DFT results

Calculations on HfPtSe₄ (P3̄m1) with r2SCAN yield a density of electronic states g(E) within roughly 0.4 eV on either side of the Fermi level of 0.084 states/eV per atom.
Calculations on a neutral tellurium-on-selenium antisite (TeSe) (3-fold site) in a sheet of GeSb₂Se₂Te₂ (28 atoms per supercell, pure elements as reference) with PBE yield a formation energy of 0.1 eV.
Calculations on a neutral C vacancy in HfC (I4/mmm) (under +1% of biaxial strain in the (001) plane, 32-atom cell) with optB86b-vdW yield a density of electronic states g(E) within roughly 0.4 eV on either side of the Fermi level of 0.189 states/eV per atom.
With LDA, we obtain for a substitutional arsenic impurity (AsSb) in rhombohedral elemental antimony (doped with 1.85% arsenic) (remark: doubtful: the k-mesh, or the interpolation on it, may be too coarse) a density of electronic states g(E) within roughly 0.4 eV on either side of the Fermi level of 0.217 states/eV per atom.
Calculations on WNb2VO8 (Pmmm) with MACE-MPA-0 (machine-learned potential) (remark: doubtful: it relaxed to a cell whose proportions differ from the given one's by over 8%) yield an arithmetic mean of the Voigt and Reuss shear moduli of 57.19 GPa, a VRH Young's modulus of 153.1 GPa, a highest Γ-point phonon frequency of the simulation cell of 629.4 cm⁻¹ and a ΔH_mix relative to WV₃O₈ (Pmmm) and WNb₃O₈ (Pmmm) of -72.17 meV atom⁻¹.
Calculations on Cs₂PtF₆ (caesium hexafluoroplatinate(IV)) (Fm3̄m) with PBEsol yield an εs of 6.
Calculations on the (001) surface of orthorhombic PtSi (Pnma) (11.8 Å film) with optB86b-vdW yield an electron work function of 4.9 eV. Measurements on PtSi (Pnma) find a work function of 5.4 eV (300 K).
Calculations on a (1 1 1) slab of Ag (metallic silver) (14.0 Å thick film) with PBE+D3 (remark: doubtful: it includes the strain energy of another functional's geometry) yield a specific surface energy of 1.4 J/m2. Measurements on Ag (Fm-3m) find a mean surface energy of 1.1 J/m².
With PBE+D3(BJ), we obtain for TaSSe (P3m1) (remark: doubtful) a density of electronic states g(E) within roughly 0.4 eV on either side of the Fermi level of 0.638 states/eV per atom.
With r²SCAN+SOC, we obtain for the RuIrSi₂ (1 1 0) surface (P4/mmm) (19.0 Å thick film) a density of electronic states g(E) within roughly 0.2 eV on either side of the Fermi level of 0.399 states/eV per atom.
With PBE, we obtain for the ordered PbS₀.₄Se₀.₄Te₀.₂ (112̄0) surface (R3̄m) (4.3 Å thick film) (remark: doubtful: it includes the strain energy of another functional's geometry) a specific surface energy of 0.2 J/m2.
With PET-OMat-S (machine-learned potential), we obtain for arsenic replacing bismuth (AsBi) (site 1 of 2) in Bi₃Se₄ (R3̄m) (1 out of 12) (remark: doubtful: it includes the strain energy of another functional's geometry) a substitutional energy of 0.8 eV.
With PBE, we obtain for ordered HgS₀.₅Te₀.₅ (R3m) an E_f of -0.1 eV/atom.
Calculations on a neutral bismuth-on-selenium antisite (BiSe) (site 3 of 3) in nevskite (bismuth monoselenide) (P3̄m1) (bismuth-rich, 36 atoms/cell) with LDA (remark: doubtful: it includes the strain energy of another functional's geometry) yield a formation energy of 0.1 eV.
Calculations on the (10-10) surface of AuCdSn2 (P-3m1) (11.7 Å film) with PBE yield a density of electronic states g(E) within roughly 0.2 eV on either side of the Fermi level of 0.380 states/eV per atom.
Calculations on a freestanding sheet of MnBiSbTe₄ (R3m) (1-layer) with PBE+D3(BJ) yield an average nearest-neighbor distance of 2.944 angstrom, a thickness between the outermost atoms of 10.74 angstrom and a length of lattice vector a of 4.224 angstrom.